DFT results

the reaction MoCp(CO)2(NO)(g) + 3 NH3(g) → Mo(s) + 4 HCN(g) + 3 CO(g) + 5 H2(g) | ωB97M(2) with measured sublimation enthalpies (remark: the same calculation in ωB97M-V missed its lab check) | change in enthalpy on reaction, ΔH, at 298 K: 6.23 eV
excess Co atom in non-crystalline Si3N4, charge +1, mean over cells | PBEsol on r²SCAN geometries (remark: not checked against measurements; a learned potential made the glass; the guest binds to a flaw of the glass in some cells; a lower path may be missing) | effective migration barrier over 10 Å, measured from the lowest site: 2.20 eV
amorphous InZnO_x (In/Zn = 1/3), O atom (neighbours Zn at 1.93 Å (which has 4 O), Zn at 1.98 Å (4 O), Zn at 2.05 Å (4 O), In at 2.22 Å (6 O); 2.14 Å from the defect) at an O vacancy (charge +2; the missing O was bonded to 3 In and 1 Zn; nearest metals Zn at 1.7 Å, In at 2.6 Å, In at 2.7 Å, In at 2.8 Å and Zn at 3.2 Å), 1 eV broadening, energy scale calibrated to ZnO's measured peak | r²SCAN with half a core hole (remark: not checked against measurements; a learned potential made the glass; includes a lasting rearrangement of the glass) | O K-edge XANES peak height (absolute cross section, peak 1 of 3): 1.03 Mb | σ_peak (O K-edge, 2nd of 3 peaks): 0.95 Mb | O K-edge XANES peak cross-section (peak 3 of 3): 0.66 Mb
amorphous hydrogenated silicon carbonitride (a-SiCN:H) containing 21 at.% hydrogen (Si46N32C26H28 model), one triplet O2 molecule, at one cell's lowest site, centred 2.15 Å from the nearest atom of the undisturbed glass, closest contact O to H 2.10 Å | r²SCAN on r²SCAN+rVV10 geometries (remark: not checked against measurements; the glass is a bond-switching model; the search can miss sites where the gas takes an electron or reacts; for the intact gas, which may also react with the glass) | binding energy of the dissolved species in the host (free gas as zero, negative if bound): 0.21 eV
rock-salt MgO with 1 Be for Mg in 16 formula units, (111) film clamped to the lattice of VN, space group Cm | r²SCAN+rVV10 (remark: not checked against measurements) | avg. bond distance for Mg: 2.068 Å | shortest Mg bond length: 2.019 Å | effective coordination number (ECoN) of Mg: 5.9 | largest deviation of Mg from its ideal lattice site: 0.08 Å | avg. bond distance for Be: 1.673 Å | shortest Be bond length: 1.672 Å
N on O's site in amorphous InGaZnO4, mean over sites, Fermi level at the conduction band minimum, against ½N2 and ½O2 | DFT-HSE06 (remark: a learned potential made the glass; not checked against measurements, and a related check on crystals missed; a single hole may be bound too weakly) | formation energy at charge 0: 4.71 eV
iridium, substitutional Pd impurity | RPBE (remark: the same calculation in PBEsol missed its lab check) | relaxation volume: 0.7 Å³ | slope of the defect formation energy versus biaxial strain in the (111) plane (tensile positive): -22 meV/% | strain derivative of the defect formation energy under uniaxial tension along [100]: -7 meV/%
N + Br dissociation channel of the isolated NBr molecule | ωB97M-V//ωB97X-D3(BJ) (remark: not checked against measurements) | bond dissociation energy D_0: 2.11 eV
Y2Si2O7 (amorphous), reaction Y-O + H2O → Y-OH + H-O of one molecule with one Y-O bond, at one 2.31 Å bond picked as typical, with the attacked Y bonded to 7 O, and the leaving O to 1 Si and 2 Y at angles of 87° and 127° to the bond | r²SCAN+rVV10 (remark: barely checked against measurements; a learned potential made the glass; other bonds change too; probably about 0.2 eV too low, to judge by coupled cluster on molecules; the search is unsure in glasses with a metal; the highest of 2 saddles; the H passes by way of another atom; the attacked bond doesn't fully break) | saddle-point energy (isolated molecule + pristine glass taken as zero): 0.53 eV
substrate-free ZrO2 film 8 cation layers thick, cut parallel to the (110) plane of the monoclinic P21/c crystal, with 1 NH3 taken up on each face per 39 Å² cell | r²SCAN on r²SCAN+rVV10 geometries (remark: not checked against measurements; sensitive to the arrangement of H) | unsigned vacuum potential jump ΔV_vac between opposite faces: 0.00 eV
4H-silicon carbide, pair made of N incorporated on the C sublattice and H at an interstitial site, on the quasi-cubic site of C, net spin 0 μB at charge +2 and 1 μB at charge +1 | DFT-r2SCAN (remark: a lower electronic state was found; it has rearranged away from the named sites; one charge is never the lowest (negative U); the pair isn't bound at some charges; such values missed their lab check) | Franck–Condon shift dFC in charge state +2, from the geometry of charge state +1: 2.34 eV
the reaction CH3C(CH)CHC(C)CH2* → CH3C(C)CHC(C)CH2* + H* on Ru(10-15) | harmonic transition-state theory on r²SCAN+rVV10//rev-vdW-DF2 (remark: the same calculation in rev-vdW-DF2 missed its lab check on barriers) | log₁₀ of the forward rate constant kf (s⁻¹) at 200 °C: 7.7 | log₁₀ of the forward rate constant kf (s⁻¹) at 300 °C: 8.7 | log₁₀ of the forward rate constant kf (s⁻¹) at 400 °C: 9.4 | log10 of the reverse rate coefficient in s⁻¹ per surface site at 300 °C, for unit coverages of the reacting species: -2.1
gaseous Ti(C6H6)2, 10 Pa in 100 Pa of N2 | unimolecular rate theory on CCSD(T)//PBE0-D3(BJ) (remark: the same calculation in ωB97M-V missed its lab check on main-group rates; the fastest channel needs a change of spin, so may be far slower; the program warned about an electronic state; a ground state's spin is unsure) | lg(k_upper / s⁻¹) at 100 °C, one-step unimolecular decomposition, sum over channels: -34.8 | lg(k_upper / s⁻¹) at 200 °C, one-step unimolecular decomposition, sum over channels: -23.1 | lg(k_upper / s⁻¹) at 300 °C, one-step unimolecular decomposition, sum over channels: -15.5 | lg(k_upper / s⁻¹) at 400 °C, one-step unimolecular decomposition, sum over channels: -10.2 | temperature giving an upper bound of 0.01 s⁻¹ on the total first-order rate constant for one-step unimolecular decomposition: 650 °C
a-WO3 surface (4.1 OH nm⁻²) representing the native oxide of tungsten, bis(ethylcyclopentadienyl)ruthenium adsorbed on a full inhibitor layer of bis(dimethylamino)dimethylsilane (bound by SiMe2(NMe2)2 + 2 H* → SiC4H13N* + C2H7N; 2.0 per nm²), less one molecule per cell,, 1.46 nm² cell | HSE06-D3(BJ)//r²SCAN+rVV10 (remark: not checked against measurements; one patch of a glass that a learned potential made) | molecular adsorption energy (negative if bound): -1.19 eV
reorganized form of the bare monoclinic HfO2 (001) facet after HF adsorption to a coverage of 8.5 nm⁻², removal of one surface atom as HfF4(g), 1.05 nm² cell | rev-vdW-DF2//r²SCAN+rVV10 (remark: not checked against measurements; a rebuilt layer, which a real surface needn't reach; an upper bound) | E_removal (easiest site found, any ligands from the surface): 4.24 eV
gaseous C2F3Cl, name: chlorotrifluoroethylene | ωB97X-D3(BJ) | ZPE correction: 0.558 eV | lowest harmonic vibrational wavenumber: 174 cm⁻¹ | maximum harmonic vibrational wavenumber: 1885 cm⁻¹
trifluoroacetylacetone (enol) adsorbed on a free monolayer of MoS2, coverage 0.72 per nm², intact | rev-vdW-DF2//r²SCAN+rVV10 (remark: not checked against measurements) | adsorption energy, negative when adsorption is favourable: -0.50 eV
formation of [In(C2H2O2S)(H2O)4]⁺ from [In(H2O)6]³⁺ and C2H2O2S²⁻ in aqueous solution with release of 2 H2O, ligand, in any protonation state: thioglycolate | ωB97M-V/SMD//B3LYP-D4 with 12 explicit outer waters (remark: this method missed its lab check; the method's mean absolute error on like measurements is 1.8 log units) | log10 of the association constant at 25 °C: 16.6 | standard free energy of reaction (ΔG°_r, 25 °C): -94.7 kJ mol⁻¹
adsorbate-free Ag(111) surface, ordered monolayer of the thiol C12H10S (R-SH → RS* + ½ H2, R = biphenyl-4-yl), 3.97 molecules per nm², 2 per cell | BEEF-vdW on rev-vdW-DF2 geometries (remark: this kind of calculation missed its lab check; without the metal adatoms that real thiolates bind; such changes were mostly too negative) | coating-induced work function change: -0.40 eV
gaseous POBr, name: bromooxophosphorus | ωB97M-V without VV10//ωB97X-D3(BJ) (remark: not checked against measurements) | rotationally averaged electronic polarisability in the static limit: 7.40 Å³
C (space group Fd-3m), B on C's site next to N on C's site, charge 0, atom: C with 3 C at 1.53 to 1.54 Å and 1 B at 1.57 Å, 1.6 Å from the defect | HSE06 ΔSCF on r²SCAN geometries (remark: such values missed their lab check) | C 1s core-level binding energy shift from the defect-free crystal: -1.28 eV
amorphous phase of In-Ga-Zn-O with 1:4:1 cation stoichiometry, Zn atom (neighbours O at 1.90, 1.96, 1.98, 2.11 and 2.30 Å; nearest metal Ga at 2.70 Å; 5.19 Å from the defect) at an O vacancy (charge +1; the missing O was bonded to 1 In, 1 Ga and 1 Zn; nearest metals Ga at 1.7 Å, In at 2.0 Å, Zn at 2.5 Å, Ga at 3.2 Å and Ga at 3.5 Å) | LAK on r²SCAN geometries (remark: not checked against measurements; a learned potential made the glass; the isotropic part lacks core polarization; this form is never the stable one in HSE06) | isotropic part of the ⁶⁷Zn hyperfine interaction: 8.8 MHz | ⁶⁷Zn hyperfine tensor eigenvalue closest to zero: 7.8 MHz | principal value of A(⁶⁷Zn) with the second-largest magnitude: 8.1 MHz | ⁶⁷Zn hyperfine principal value (largest in magnitude): 10.3 MHz
gas-phase dissociative electron attachment e⁻ + ZnCl(iPr-amd) → Zn(iPr-amd) + Cl⁻, iPr-amd: N,N'-diisopropylacetamidinato | B2GP-PLYP-D3(BJ)//ωB97X-D3(BJ) (remark: not checked against measurements) | thermochemical threshold Eth(0 K): 1.15 eV
homogeneous gas-phase protolytic reaction between In(CH3)3 and N2H4 producing In(NH2NH)(CH3)2 and CH4 | transition-state theory with Eckart tunneling on PW6B95-D3(BJ)//ωB97X-D3(BJ) (remark: the same calculation in ωB97M-V missed its lab check on rates) | log10 k at 100 °C (high-pressure limit, k in cm³ molecule⁻¹ s⁻¹): -23.8 | log10 k at 200 °C (high-pressure limit, k in cm³ molecule⁻¹ s⁻¹): -21.9 | log10 k at 300 °C (high-pressure limit, k in cm³ molecule⁻¹ s⁻¹): -20.5 | log10 k at 400 °C (high-pressure limit, k in cm³ molecule⁻¹ s⁻¹): -19.5
short-circuited MoN(0001)/HfO2(111)/MoN(0001) capacitor with a polar Pca2_1 film and N-terminated electrodes, 6 cation planes thick, NiAs-type MoN strained to fit the film, abrupt single-domain model, polarization counted from cubic fluorite | LDA on r²SCAN+rVV10 geometries (remark: the same calculation in HSE06 missed its lab check; the electrode is strained by up to 5.9%; an electrode reconstructed) | electron Schottky barrier height with polarization pointing away from the interface: 2.88 eV | electron SBH at the interface on the head side of the polarization vector: 2.70 eV | depth of the valence-band maximum below the electrode Fermi level (P away from the interface): 1.37 eV | Schottky barrier for holes ΦBp (P toward the contact): 1.55 eV
α-cristobalite SiO2(101) with 4.9 Q³ silanols/nm², Cl atom (in Cl3HOTa; bonded to Ta; Cl-Ta 2.38 Å; one of 2 alike) of the adsorbed product of the step O-TaCl4* + H2O → O-TaCl3(OH)* + HCl (earlier: TaCl5 binds at O-H and loses Cl as HCl), coverage 0.61 per nm² | r²SCAN ΔSCF on r²SCAN+rVV10 geometries (remark: its lab check passed, but had no case like this; the product may have lower forms) | Cl 2p3/2 XPS binding energy referred to the vacuum level of the surface before adsorption and calibrated to a single measured peak: 204.75 eV
gold (space group Fm-3m), unsupported (100) film with a thickness of 0.62 nm, made, 3 atomic layers, 300 K, current along [001] | RPBE on rescaled r²SCAN geometries (remark: not checked against measurements) | ballistic conductance per unit width at E − EF = -0.2 eV: 7.25 G₀/nm | ballistic conductance per unit width at E − EF = -0.1 eV: 7.45 G₀/nm | ballistic conductance per unit width at E − EF = +0.1 eV: 7.65 G₀/nm | ballistic conductance per unit width at E − EF = +0.2 eV: 7.92 G₀/nm
the aqueous oxidation of the Ge-H bond of Ge(GeH3)F2-H (a cluster model of germanium) by peracetic acid, 3 further explicit waters, etchant at 1 mol/L, one-step oxidation | ωB97M-V/C-PCM//B3LYP-D4 (remark: this method missed its lab check; the change with temperature is unreliable; B3LYP-D4 and ωB97M-V disagree, so the saddle may be misplaced; probably too high, as this functional overestimates saddles with a long O-O bond; ωB97M-V's barriers for Ge and SiGe are far above those from measured etch rates) | log₁₀(k_TST/s⁻¹) per bond (80 °C, [etchant] = 1 M): -9.7
HZO (space group Pc), hafnium–oxygen divacancy, polar orthorhombic phase, Hf and Zr in alternate (001) planes, charge -2, on the O site with 2 Hf at 2.04 to 2.13 Å and 1 Zr at 2.17 Å | DFT-r2SCAN (remark: such values missed their lab check) | initial-state O 1s core-level binding-energy shift relative to the perfect crystal (single atom 3.1 Å from the defect center, lower value of the 2 inequivalent sites at that distance): -1.02 eV | initial-state O 1s core-level binding energy shift relative to the pristine crystal for an atom 3.1 Å from the defect center (higher value of 2 inequivalent site types at that distance): -0.26 eV | initial-state O 1s core-level shift ΔEB with respect to the perfect crystal for the atom at 3.2 Å from the defect centre: 0.15 eV | O 1s EB(defective) − EB(pristine), initial state only, single atom, 3rd highest value of 3 kinds of site at 3.4 Å from the defect centre: -0.91 eV | initial-state ΔEB(O 1s) w.r.t. perfect crystal (one atom at r = 3.4 Å from defect center, 2nd highest value of 3 site types at this r): -0.27 eV | O 1s binding energy shift from the defect-free crystal in the initial-state approximation, for one atom 3.4 Å from the defect centre (highest value of 3 site types at this distance): -0.17 eV
Cu2O(100) with 5.6×10¹⁴ cm⁻² bridging OH (copper native oxide model), reaction C5H7O2* + H2O → Hacac + OH* at a full inhibitor layer of acetylacetone (enol) (bound by Hacac + OH* → C5H7O2* + H2O; 2.8 per nm²), 1.43 nm² cell, gas at 10 Pa | transition-state theory on optB88-vdW//r²SCAN+rVV10 (remark: r2SCAN+rVV10 missed its lab check on layers' densities and losses; a higher saddle may lie on the way; the saddle covers only part of the step; the top comes before the co-reactant splits) | log10 of net reaction events per site per second at 150 °C, disregarding competing reactions: -5.2 | log10 of net reaction events per site per second at 250 °C, disregarding competing reactions: -4.1 | log10 of net reaction events per site per second at 350 °C, disregarding competing reactions: -3.3 | log10 of net reaction events per site per second at 450 °C, disregarding competing reactions: -2.7
aqueous [WO2(C2H4NO2)(C2H5NO2)(OH)] complex, octahedral, singlet, ligand bound by 1 amine N and 2 carboxyl O, protonated at amine N; ligand, in any protonation state: glycinate | ωB97M-V/SMD//B3LYP-D4 with 12 explicit outer waters | Σq_IAO(outer H2O): -0.01 e
bixbyite indium(III) oxide, Br incorporated on the O sublattice, charge +1, atom: O with 4 In at 2.07 to 2.24 Å, 4.4 Å from the defect | PBEsol ΔSCF on r²SCAN geometries (remark: such values missed their lab check) | O 1s core-level binding energy shift from the defect-free crystal: 0.66 eV